Computed values

Within RPBE//r2SCAN+rVV10, the reaction Ga* + 3 F* + 2 SiCl4(g) → Ga vacancy + GaFCl2(g) + 2 SiFCl3(g) at a top Ga atom (originally bonded to 6 F) on GaF3(01-12) (6-fold coordinated site) (surface area of 2.01 nm² per cell) (remark: r2SCAN+rVV10 missed its lab check on which materials etch) is found to have a ΔE_rxn per atom removed (overall reaction) of 0.38 eV.

Within DD-RSH-CAM, a substitutional Hf impurity at the As site (Hf_{As}) in alpha-arsenic selenide (4e Wyckoff site, 3 Se neighbours, mean distance 2.42 Å) (remark: a charge may not be stable; this method missed its lab check on levels) is found to have a 0–0 transition energy for hole capture starting from charge state 0 of 1.48 eV.

Within HSE06 on r2SCAN geometries, an O atom (neighbours Zn at 1.98 Å (which has 4 O), Zn at 2.01 Å (4 O), In at 2.15 Å (5 O), In at 2.33 Å (4 O); 3.18 Å from the defect) at an O vacancy (charge +1; the missing O was bonded to 1 In and 3 Zn; nearest metals Zn at 1.9 Å, Zn at 2.5 Å, In at 2.5 Å, Zn at 2.7 Å and Zn at 3.0 Å) in a-In-Zn-O (cation ratio In:Zn = 1:2) (remark: not checked against measurements; a learned potential made the glass; this form is never the stable one in HSE06) is found to have an isotropic component of the ¹⁷O hyperfine tensor of -89.0 MHz, a ¹⁷O hyperfine coupling A_xx (smallest-magnitude principal value) of -70.0 MHz, an intermediate-magnitude principal value of the ¹⁷O hyperfine tensor of -70.0 MHz and a principal ¹⁷O HFCC (largest in magnitude) of -126 MHz.

Within r2SCAN-D4//ωB97X-D3(BJ), the gas-phase dissociative electron attachment e⁻ + Co(CO)(NO)(SMe2) → Co(CO)(SMe2) + NO⁻ (remark: not checked against measurements) is found to have a thermodynamic threshold energy at 0 K of 2.20 eV.

dissociation of adsorbed CH3CH into CH2CH* and H* on Si-terminated t-MoSi2(112) (tetragonal) was studied in r2SCAN+rVV10//rev-vdW-DF2 (remark: the same calculation in rev-vdW-DF2 missed its lab check), where its activation barrier relative to the adsorbed reactant equals 1.19 eV.

Within transition-state theory on RPBE//r2SCAN+rVV10, the etch step (*N)2SiF2 + MeOH(g) → (*N)SiF2(OCH3) + *NH (MeOH breaking the Si-N back bond; once the site has reacted with 1 HF; the site also has a dative bond to *NH2) on β-Si3N4(0001) slab capped with 6.0 NH2/nm² and 6.0 NH/nm² (simulation cell of 1.50 nm²) (remark: r2SCAN+rVV10 missed its lab check on barriers) is found to have a log10(r/s⁻¹) for barrier crossing per vacant site from the gas at 1 Torr and 25 °C of -37.5, a log10(r/s⁻¹) for barrier crossing per vacant site from the gas at 1 Torr and 250 °C of -21.3, a log10(r/s⁻¹) for barrier crossing per vacant site from the gas at 1 Torr and 600 °C of -12.5, a log10(k/s⁻¹) for barrier crossing from the adsorbed state at 25 °C of -29.5 and a log10(k/s⁻¹) for barrier crossing from the adsorbed state at 250 °C of -12.4.

an O vacancy with 2 N replacing 2 neighboring O near the a-SiO2/a-InGaZnO4 interface (model 2) (2.3 angstroms inside the InGaZnO4 (amorphous) from interface 1) was studied in HSE06 (remark: one site in one model; one charge is only metastable; a nearby site is lower; a lower state of another sort isn't counted; includes a wider rearrangement of the stack; an unsure charge correction; its depth differs with its charge; this method missed its lab check), where its (+4/+3) charge transition level above the a-InGaZnO4 VBM equals 3.63 eV.

Ti migration by the vacancy mechanism in Rh in Fm-3m (on Rh's site, paired with a vacancy of Rh) was studied in PBEsol on r2SCAN geometries (remark: not checked against measurements), where its barrier to long-range 3D migration equals 2.01 eV, its energy of the highest solute–vacancy exchange transition state above the lowest-energy solute–vacancy pair equals 1.08 eV and its solute–vacancy binding energy (positive = attractive) equals -0.03 eV.

Within ωB97M-V/SMD//B3LYP-D4 with no outer waters, aqueous [Ni(H3SiO4)2(H2O)4] (octahedral, triplet, ligand bound by 1 O and 1 OH, protonated at O ×5 and coordinated O; ligand, in any protonation state: silicate) is found to have a Wiberg bond order of the Ni–O bond to the ligand of 0.21, a Wiberg bond order from Ni to the ligand's OH of 0.14, a WBI_min(Ni–OH2) of 0.15 and a maximum nickel–water bond order (Wiberg) of 0.17.

Within r2SCAN+rVV10, the reaction O-[C6H11]* + HfCl4 → O-HfCl3* + [C6H11]Cl at a full inhibitor layer of 3-hexyne (bound by hexyne + H* → C6H11*; 2.7 per nm²), less one molecule per cell, on native oxide of molybdenum, modeled as amorphous MoO3 with 4.1 OH per nm² (A = 1.46 nm² per cell) (remark: not checked against measurements; a structure isn't fully relaxed; from a constrained structure, not a true saddle; one patch of a glass that a learned potential made) is found to have a ΔE_TS (vs. separated reactants) of 0.87 eV and a surface reaction barrier starting from the adsorbed state of 1.97 eV.

Within r2SCAN, tetragonal (P42/nmc) ZrO2 with Ca on 3.12% of the cation sites and Ta on 6.25% of the cation sites (stress-free, one quasi-random Zr29Ta2CaO64 cell) (remark: the same calculation in r2SCAN+rVV10 missed its lab check) is found to have a relative energy (polar Pca2_1 phase = 0) of 26.7 meV per formula unit.

Within LAK on r2SCAN geometries, a Zn atom (bonded to 4 O; to 3 O without the defect; 2.67 Å from the defect) at an O vacancy (charge +2; the missing O was bonded to 1 Ga and 2 Zn; nearest metals Zn at 2.3 Å, Zn at 2.6 Å, Zn at 2.7 Å, Zn at 2.7 Å and Ga at 3.1 Å) in amorphous Ga-Zn oxide (Ga:Zn = 1:5) (remark: such values missed their lab check; a learned potential made the glass; includes a lasting rearrangement of the glass) is found to have a nuclear quadrupole coupling constant C_Q of ⁶⁷Zn of 25.7 MHz.

An O atom (bonded to 4 In; 2.69 Å from the defect) at an O vacancy (charge +2; the missing O was bonded to 4 In; nearest metals In at 2.2 Å, In at 2.4 Å, In at 2.4 Å, In at 2.7 Å and In at 4.0 Å) in non-crystalline In2O3 was studied in LAK on r2SCAN geometries (remark: such values missed their lab check; a learned potential made the glass), where its C_Q(¹⁷O) equals 3.36 MHz.

The reaction [CH3O3S]* + Mo(CO)6 → [CH3O3S]Mo(CO)5* + CO at a full inhibitor layer of methanesulfonic acid (bound by MeSO3H + OH* → CH3SO3* + H2O; 3.6 per nm²), less one molecule per cell, on a-Al2O3 with a surface OH coverage of 7.2 per nm² (A = 1.11 nm² per cell) was studied in ωB97M-V//r2SCAN+rVV10 (remark: not checked against measurements; one patch of a glass that a learned potential made; the slab has a lower form), where its ΔE_TS (vs. separated reactants) equals 0.65 eV, its surface reaction barrier starting from the adsorbed state equals 1.48 eV, its reaction energy from the separated reactants to the adsorbed products equals 0.10 eV and its overall reaction energy, separated reactants to separated products equals 0.11 eV.

Within rev-vdW-DF2, cyclo[CH(SiCl)CHCHCHCH] adsorbed on Sc/Si-terminated ScSi(010) (axes c < a < b) (remark: the program warned about an electronic state; some starts fell apart, so it may be short-lived) is found to have a Si–C bond length in the adsorbate of 1.94 angstrom, a largest C-C bond length inside the adsorbate of 1.56 angstrom and a C–H bond length in the adsorbate of 1.16 angstrom.

The vacancy–F complex (Vac_{Si}–F_{i}) in Si (silicon) (spin-polarized, total moment 0 μB at charge state +1 and 1 μB at charge state 0) was studied in DD-r2SCAN (remark: such values missed their lab check), where its Franck–Condon energy E_FC in final charge state +1, from the ground-state geometry of initial charge state 0 equals 0.18 eV, its electron–phonon coupling strength (Huang–Rhys factor) in charge state +1, from the geometry of charge state 0 equals 14, its effective phonon frequency ħΩ for charge state +1 in the +1/0 configuration coordinate diagram equals 12 meV, its Franck–Condon energy E_FC in final charge state 0, from the ground-state geometry of initial charge state +1 equals 0.01 eV, its electron–phonon coupling strength (Huang–Rhys factor) in charge state 0, from the geometry of charge state +1 equals 1.2 and its effective phonon frequency ħΩ for charge state 0 in the +1/0 configuration coordinate diagram equals 11 meV.